Task: estimate the r²SCAN result for Y₆CS₅ (C2/m) (remark: metallic, and in good metals electrons carry most of the heat).
Answer: K/G 1.54, compressional wave velocity 6.19 km/s, sound velocity vT (shear mode) 3.65 km/s, Debye velocity 4.05 km/s, Debye temp. 440 K and κL,min 1.0 W m-1 K-1